Simulation summary

Q: What does PBEsol give for N diffusion along the Σ3 (110) twist grain boundary in bcc Mo (remark: the same calculation in r2SCAN missed its lab check)?
A: The excess energy of N on a substitutional site over the most favorable N configuration there is 1.71 eV and the relative energy of interstitial N, referenced to the most stable N state there is 0.00 eV.

Q: What does r2SCAN give for N diffusion along the Σ5 (210)[001] symmetric tilt grain boundary in fcc Ir (remark: this method missed its lab check)?
A: The excess energy of N on a substitutional site over the most favorable N configuration there is 0.42 eV and the relative energy of interstitial N, referenced to the most stable N state there is 0.00 eV.

Q: What does r2SCAN give for grain-boundary diffusion of N along the (20-21)[1-210] symmetric tilt boundary of hcp Ru (remark: this method missed its lab check)?
A: The excess energy of N on a substitutional site over the most favorable N configuration there is 1.53 eV and the relative energy of interstitial N, referenced to the most stable N state there is 0.00 eV.